DFT results

| compound | space group | case | theory | remark | result |
|---|---|---|---|---|---|
| rhombohedral Sn3Bi2Te2S4 | #166 | - | HSE06 + spin-orbit coupling | - | intrinsic electron or hole concentration at 300 K 4.9e+17 cm⁻³; intrinsic electron or hole concentration at 600 K 5.5e+18 cm⁻³; intrinsic electron or hole concentration at 900 K 1.8e+19 cm⁻³ |
| monoclinic ZnNa2B6O11 | #15 | - | r²SCAN | - | Na a-axis RMS displacement at 298 K 0.123 Å; rms displacement u_rms of Na along [010] at T = 298 K 0.135 Å; r.m.s. amplitude of thermal vibration of Na along the c-axis at T = 298 K 0.126 Å; Zn a-axis RMS displacement at 298 K 0.199 Å; rms displacement u_rms of Zn along [010] at T = 298 K 0.093 Å; r.m.s. amplitude of thermal vibration of Zn along the c-axis at T = 298 K 0.094 Å |
| rhombohedral WY6O12 | #148 | at 300 K | r²SCAN | - | phonon frequency at which cumulative κ_lat reaches 50% of the total 62 1/cm; phonon frequency at which cumulative κ_lat reaches 90% of the total 162 1/cm |
| SrCaCu2O4 | I4/mmm | - | PBEsol+U | has imaginary modes | high-frequency dielectric constant ε∞ 8.99; refractive index (RI) 3.00; Δn 1.345; below-bandgap Fresnel reflectance 0.250; electronic contribution to the polarizability 17.2 Å³ per formula unit; highest longitudinal-optic (LO) polar mode frequency 616 1/cm |
| monoclinic Ga2InSb3 | #9 | at 300 K | r²SCAN+rVV10 | - | phononic part of the thermal conductivity 13 W m-1 K-1; κL (isotopically pure) 13 W m-1 K-1; lattice thermal conductivity at a grain size of 100 nm 4.8 W m-1 K-1; lattice thermal diffusivity αL 10 mm²/s; CV per unit volume 1.31 MJ/(m³ K); heat-capacity-weighted anharmonic phonon linewidth as a percentage of frequency 0.65 |
| monoclinic Ho(CH3ON)2(HCO2)3 | #5 | - | r²SCAN | - | highest longitudinal-optic (LO) polar mode frequency 3560 1/cm |
| SnO | Pmn21 | holes | HSE06 + spin-orbit coupling | - | Seebeck coefficient at 900 K and a carrier concentration of 1e+18 cm⁻³ 682 μV/K; Seebeck coefficient at 900 K and a carrier concentration of 1e+19 cm⁻³ 484 μV/K; Seebeck coefficient at 900 K and a carrier concentration of 1e+20 cm⁻³ 288 μV/K; Seebeck coefficient at 900 K and a carrier concentration of 1e+21 cm⁻³ 123 μV/K |
| rhombohedral ScTlTe2 | #166 | - | r²SCAN+rVV10 | - | Tl-projected mean phonon frequency 43 1/cm; Sc-projected mean phonon frequency 171 1/cm; Te-projected mean phonon frequency 94 1/cm |